zinc-blende GaAs (#216), defect pair of a vacant As site and N substituting for As (VAs–NAs), charge 0, spin 1/2, about C1 symmetry, nucleus: Ga with 1 N at 2.07 Å and 2 As at 2.56 Å, with the most spin / HSE06 (remark: this charge is never the stable one; the isotropic part lacks core polarization) / ⁶⁹Ga isotropic hyperfine coupling 2354 MHz / ⁶⁹Ga anisotropic hyperfine parameter b (A∥ = a + 2b) 64.1 MHz
H3PO4-assisted hydrolysis of the Si–O bond in Si(OH)3-OSn(OH)3 (tin silicate cluster model) in aqueous solution, 3 further explicit waters, etchant at 1 mol/L, associative path / PBE0-D3(BJ)/SMD//B3LYP-D4 (remark: this method missed its lab check; includes the metal's uptake of water; the metal may hold too few waters; forms with a further bridge, which can be much lower, were left out) / Gibbs free energy of association of the separated reactants into the reactant complex at 25 °C -36.0 kJ/mol / G(TS1) − G(separated reactants) for Si–O formation at 25 °C 30.4 kJ/mol / G(first intermediate, adduct) − G(separated reactants) at 25 °C 20.0 kJ/mol / ΔG of TS2 vs. separated reactants (H transfer, 25 °C) 20.4 kJ/mol / Gibbs free energy of the second intermediate (adduct) relative to the separated reactants at 25 °C 21.8 kJ/mol / Gibbs free energy change for forming the third intermediate (adduct) from the isolated reactants at 25 °C 8.3 kJ/mol
ScF3(100) at its fivefold site, reaction Sc* + 3 F* + TMEDA(g) → Sc vacancy + ScF3(TMEDA)(g) (TMEDA = tetramethylethylenediamine) at a top Sc atom (originally bonded to 5 F), 1.62 nm² cell / r²SCAN+rVV10 (remark: not checked against measurements; the vacancy's form may be peculiar to r2SCAN+rVV10) / total reaction energy per atom removed 3.01 eV
the aqueous cleavage of the Ge-Si bond of GeHF2-SiH3 (a cluster model of SiGe) by HF2⁻, 3 further explicit waters, etchant at 1 mol/L, associative path / ωB97M-V/C-PCM//B3LYP-D4 (remark: this method missed its lab check) / Gibbs free energy of association of the separated reactants into the reactant complex at 25 °C 11.3 kJ/mol / G(first intermediate, adduct) − G(separated reactants) at 25 °C 9.8 kJ/mol / G_rel of TS2 (Ge–F forming, 2 × H transfer, 25 °C, zero at isolated reactants) 75.8 kJ/mol / Gibbs free energy of the second intermediate (adduct) relative to the separated reactants at 25 °C 63.4 kJ/mol / Gibbs free energy change from the isolated reactants to the third transition state (coupled Ge-Si cleavage and H transfer) at 25 °C 149.2 kJ/mol / ΔG of the product complex vs. separated reactants (25 °C) -29.0 kJ/mol
Σ83 (735)[11-2] symmetric tilt grain boundary in fcc Rh / PBEsol + Landauer transport (remark: the same calculation in r2SCAN missed its lab check) / areal resistance 0.474 fΩ m² / mean electron reflectivity 51.8 % / conductance per area from the Landauer formula 1.094 ×10¹⁵ S/m²
the reaction NH* → H* + N* on Si-terminated MnP-type RhSi(011) (axes b < a < c) / optB88-vdW//rev-vdW-DF2 (remark: not checked against measurements) / ΔE of reaction with adsorbates at infinite separation 0.54 eV
amorphous SiBCN (hydrogen content 8 at.%, cell composition Si28B24N54C8H10), reaction Si-C + H2O → Si-OH + H-C of one molecule with one Si-C bond, at one 2.01 Å bond picked as typical, with the attacked Si bonded to 2 N and 2 C, and the leaving C to 4 Si at angles of 91°, 115° and 117° to the bond / r²SCAN+rVV10 (remark: the glass is a bond-switching model; this glass's gap and easiest reactions may be those of defects) / ΔE_ZPE (free gas + empty glass → pre-reactive complex) 0.13 eV
zinc-blende AlP (F-43m), interstitial N / G0W0@r²SCAN + r²SCAN relaxation energies (remark: a lower state may be missing; not converged with the cell's size; not checked against measurements) / charge-state transition level (+1/0) referenced to the VBM 0.65 eV / acceptor ionization energy (0/−1) 1.81 eV
Si DB (Si_3 back-bonded) near SiO2/Si0.75Ge0.25(001), with Si0.75Ge0.25 strained to Si, 0.8 Å into the Si0.75Ge0.25 from interface 2, total charge 0, reaction: Si-H + H′2 → Si-H′ + HH′ / RPBE (remark: one path at one site in one model; the same calculation in HSE06 missed its lab check) / relative energy of the initial configuration (zero: neutral passivated defect alone + gaseous H2) 0.57 eV / saddle-point energy measured from the neutral passivated site and a gas-phase H2 molecule at infinite separation 2.92 eV / relative energy of the final state (zero = neutral passivated site alone + H2 gas) 0.57 eV
methylated amorphous SiO2 (a model of SiOCH), with 2.8 Si-CH3 and 1.4 OH per nm², reaction O-H* + Ru(tmm)(CO)3 → O-Ru(CO)3(tmm·H)* (Ru(tmm)(CO)3 = tricarbonyl(trimethylenemethane)ruthenium) at a full inhibitor layer of HCOOH (bound by HCOOH + OH* → CHO2* + H2O; 1.4 per nm²), less one molecule per cell,, 1.45 nm² cell / r²SCAN+rVV10 (remark: one patch of a glass that a learned potential made; the slab may have a lower form) / Bader net atomic charge of the reacting O at the saddle point -1.44 e / Bader net atomic charge of the reacting H at the saddle point 0.51 e / Bader net atomic charge of the reacting Ru at the saddle point 0.99 e / Bader net atomic charge of the reacting C at the saddle point -0.18 e
4H-SiC (#186), defect pair of interstitial N and interstitial N (N(i)–N(i)), 4H polytype, charge -1, spin 1/2, about C1 symmetry, nucleus: Si with 4 C at 1.84 to 1.89 Å, 2.52 Å from the atom with the most spin / PBEsol on HSE06 geometries (remark: this charge is never the stable one) / atomic spin population (Voronoi partitioning) 0.042 electrons
clean (111) surface of copper, reaction C4H4N* + H2O → pyrrole + OH* at a full inhibitor layer of pyrrole (bound by pyrrole → C4H4N* + ½ H2; 4.0 per nm²), 1.48 nm² cell, gas at 10 Pa / transition-state theory on r²SCAN+rVV10 (remark: this method missed its lab check on layers' densities and losses) / common logarithm of the rate coefficient for the reverse process (per second) at 250 °C 12.0 / decadic logarithm of the reaction probability per incident molecule at 250 °C -4.8
the aqueous cleavage of the Si-O bond of SiF2-O in the ring SiF2O(SiH2O) (a cluster model of strained SiO2) by water, 3 further explicit waters, in pure water, associative path / r²SCAN-D4/SMD//B3LYP-D4 (remark: this method missed its lab check; the change with temperature is unreliable; rough, as its top isn't a saddle) / log10 of the per-bond transition state theory rate in s⁻¹ at 80 °C in pure H2O 8.4 / log10 of the per-bond transition state theory rate in s⁻¹ at 160 °C in pure H2O 8.1
gas-phase reaction BH2(iBu) → BH2 + iBu / ωB97M-V//PBE0-D3(BJ) (remark: not checked against measurements) / BDE_298 439.5 kJ/mol / Gibbs free energy of reaction at 298 K and 1 bar 390 kJ/mol / Gibbs free energy of reaction at 500 K and 1 bar 356 kJ/mol / Gibbs free energy of reaction at 700 K and 1 bar 322 kJ/mol
reaction Ni(tmeda)Cl2* → NiCl2* + tmeda* on Ni-terminated δ-Ni2Si(100) (axes b < a < c), tmeda: tetramethylethylenediamine / harmonic transition-state theory on r²SCAN+rVV10//rev-vdW-DF2 (remark: the same calculation in rev-vdW-DF2 missed its lab check on barriers; may be bound too weakly, as this method favours another spin; the path may rise further; only an estimate, as no saddle converged) / log10 of the forward rate coefficient in s⁻¹ at 200 °C 13.0 / log10 of the forward rate coefficient in s⁻¹ at 300 °C 13.1 / log10 of the forward rate coefficient in s⁻¹ at 400 °C 13.1 / log10 kb (s⁻¹ per site, unit coverages) at 300 °C -1.9 / log10 of the reactive sticking coefficient at 300 °C 0.0
gas-phase dissociative electron attachment e⁻ + TiCpBr2 → TiBr2⁻ + Cp / ωB97M-V//ωB97X-D3(BJ) (remark: not checked against measurements; a ground state's spin is unsure) / thermodynamic threshold energy at 0 K 2.50 eV